{"compound": "Co3GeSi2", "space_group": "P6/mmm", "method": "r²SCAN", "shear modulus [GPa]": 125, "Young's modulus [GPa]": 311, "Poisson ratio": 0.24, "density [g/cm³]": 6.72, "hydrostatic bulk modulus [GPa]": 198, "universal anisotropy index": 0.09}
{"compound": "FeMnSb", "space_group": "F-43m, No. 216", "method": "r²SCAN", "formation energy [eV per atom]": 0.0}
{"compound": "C10H12MnN2O6", "space_group": "C2/c", "method": "r²SCAN+rVV10", "quadrupole coupling size (Mn) [MHz]": 9.96, "highest NQR line (Mn) [MHz]": 2.99}
{"compound": "Mg3Sc4", "space_group": "I4/mmm, No. 139", "method": "r²SCAN", "electrons per atom (filled shells, Sc 3d)": 2.0, "band centre from the Fermi level (filled shells, Sc 3d) [eV]": -0.89}